Simulation summary

With HSE06, we obtain for an O vacancy near the interface of amorphous SiO2 on β-Ga2O3(-201) (1.3 Å into the amorphous SiO2 from interface 2, at a site bonded to 2 Si) (remark: one site in one model; this method missed its lab check) an effective Hubbard correlation energy U of the defect at charge +1 of -0.93 eV. Calculations on V_Ga near the interface of pseudomorphic Al0.5Ga0.5N on GaN(0001) (6.2 Å into the GaN from interface 1 (Ga-face (0001) GaN against Al0.5Ga0.5N), site bonded to 4 N) with HSE06 (remark: one site in one model; a broken-symmetry spin state; this method missed its lab check) yield an effective Hubbard correlation energy U of the defect at charge 0 of 0.69 eV. With TASK, we obtain for a missing Si atom near the interface of pseudomorphic Si on Si0.75Ge0.25(001) (7.4 Å from interface 1 into the Si, bonded to 4 Si atoms) (remark: one site in one model; the same calculation in HSE06 missed its lab check) an effective Hubbard correlation energy U of the defect at charge +1 of 0.07 eV, an effective Hubbard correlation energy U of the defect at charge 0 of 0.66 eV and an effective Hubbard correlation energy U of the defect at charge -1 of 0.16 eV. Calculations on interstitial H near the interface of pseudomorphic In0.5Ga0.5As on InP(001) (7.0 Å into the InP from interface 1, bonded to 1 P at charge +1, bonded to 1 In at charge -1) with HISS (remark: one site in one model; its depth differs with its charge; the same calculation in HSE06 missed its lab check) yield an effective Hubbard correlation energy U of the defect at charge 0 of -0.70 eV. Calculations on interstitial H near the interface of SiO2 on 4H-SiC(11-20) (0.1 Å into the amorphous SiO2 from interface 1, bonded to 1 C at charge +1, bonded to 2 Si at charge -1) with TASK (remark: one site in one model; its depth differs with its charge; the same calculation in HSE06 missed its lab check) yield an effective Hubbard correlation energy U of the defect at charge 0 of 0.47 eV. Calculations on interstitial H near the Al2O3/Al0.25Ga0.75N(0001) interface (z = 4.6 Å into the a-Al2O3 from interface 2, Al0.25Ga0.75N N face (000-1) against amorphous Al2O3, coordination 1 O (q = +1) and 1 Al (q = -1)) with r2SCAN (remark: one site in one model; its depth differs with its charge; the same calculation in HSE06 missed its lab check) yield an effective Hubbard correlation energy U of the defect at charge 0 of -3.18 eV. With HSE06, we obtain for N on O's site near the interface of amorphous HfO2 on amorphous InGaZn4O7 (0.2 Å into the amorphous InGaZn4O7 from interface 2, at a site bonded to 2 Hf + 1 Zn) (remark: one site in one model; includes a wider rearrangement of the stack; not converged with the cell's size; this method missed its lab check) an effective Hubbard correlation energy U of the defect at charge +4 of 1.09 eV, an effective Hubbard correlation energy U of the defect at charge +3 of 0.68 eV and an effective Hubbard correlation energy U of the defect at charge +2 of -0.68 eV. With TASK, we obtain for In on As's site near the interface of HfO2 on In-terminated InAs(001) (8.2 Å into the InAs from interface 1, the upper cation-terminated (001) face of InAs against HfO2, at a site bonded to 4 In) (remark: one site in one model; includes a wider rearrangement of the stack; not converged with the cell's size; the same calculation in HSE06 missed its lab check) an effective Hubbard correlation energy U of the defect at charge +2 of 0.39 eV. With HSE06, we obtain for a vacant As site near the interface of Al2O3 with As-terminated GaAs(001) (3.6 Å into the GaAs from interface 1, the upper As-terminated (001) face of GaAs against Al2O3, at a site bonded to 4 Ga) (remark: one site in one model; includes a wider rearrangement of the stack; the defect moves or rebonds away from this site; not converged with the cell's size; this method missed its lab check) an effective Hubbard correlation energy U of the defect at charge 0 of -0.26 eV. With TASK, we obtain for Si on Hf's site near the interface of Hf0.5Zr0.5O2/SiO2 on Si(001) (0.8 Å into the amorphous SiO2 from interface 2, the first interface of SiO2 with Hf0.5Zr0.5O2, at a site bonded to 5 O) (remark: one site in one model; includes a wider rearrangement of the stack; not converged with the cell's size; the same calculation in HSE06 missed its lab check) an effective Hubbard correlation energy U of the defect at charge -1 of -2.01 eV. Calculations on oxygen interstitial (O_i) in a-In-Ga-Zn-O with In:Ga:Zn = 1:1:2 (site whose relaxed q = 0 state is a peroxy group, bonds in Å: first O to Ga 1.93 and Zn 2.04, second O to Ga 1.89 and Zn 1.97) with HSE06 (relaxed in HSE06) (remark: a learned potential made the glass; not checked against measurements, and a related check on crystals missed; one site in one model; includes a lasting rearrangement of the glass) yield a correlation energy U including structural relaxation of -0.40 eV. With HSE06, we obtain for O interstitial near the amorphous HfO2/amorphous InGa3Zn2O8 interface (1.1 Å into amorphous InGa3Zn2O8 from interface 1, bonded to 1 Hf + 1 O at charge +2 and to 1 Ga + 1 Hf + 1 In at charge -2) (remark: one site in one model; this method missed its lab check) an effective Hubbard correlation energy U of the defect at charge +1 of 0.06 eV. Calculations on an As vacancy near the interface of Al2O3 on cation-terminated In0.5Ga0.5As(001) (d = 2.0 Å from interface 1 on the In0.5Ga0.5As side, upper In0.5Ga0.5As (001) face with cation termination contacting Al2O3, 2×Ga + 2×In coordination) with TASK (remark: one site in one model; includes a wider rearrangement of the stack; the same calculation in HSE06 missed its lab check) yield an effective Hubbard correlation energy U of the defect at charge +2 of -1.15 eV, an effective Hubbard correlation energy U of the defect at charge +1 of 1.85 eV, an effective Hubbard correlation energy U of the defect at charge 0 of -0.01 eV and an effective Hubbard correlation energy U of the defect at charge -1 of 1.46 eV. With r2SCAN, we obtain for interstitial H near the HfO2/Ge(001) interface (0.2 Å into the amorphous HfO2 from interface 1, the upper (001) face of Ge against HfO2, bonded to 1 O at charge +1, bonded to 1 O at charge -1) (remark: one site in one model; includes a wider rearrangement of the stack; the H stays a proton, with its electrons on the stack's own atoms; not converged with the cell's size; the same calculation in HSE06 missed its lab check) an effective Hubbard correlation energy U of the defect at charge 0 of -0.40 eV. With TASK, we obtain for hydrogen at an interstitial site near the junction of orthorhombic-phase HfO2(100) and amorphous SiO2 (z = 0.9 Å into a-SiO2 (z = 0 at interface 1), nearest bonded atoms 1 O at q = +1 and 1 Si at q = -1) (remark: one site in one model; the H stays a proton, with its electrons on the stack's own atoms; the same calculation in HSE06 missed its lab check) an effective Hubbard correlation energy U of the defect at charge 0 of -4.15 eV. Calculations on a silicon vacancy near the interface of SiO2 with the (001) surface of relaxed Si0.5Ge0.5 (Si0.5Ge0.5 side of interface 2, d = 4.9 Å, NN = 2 Ge + 2 Si) with HSE06 (remark: one site in one model; a nearby site is lower; a lower state of another sort isn't counted; not converged with the cell's size; this method missed its lab check) yield an effective Hubbard correlation energy U of the defect at charge 0 of 0.82 eV.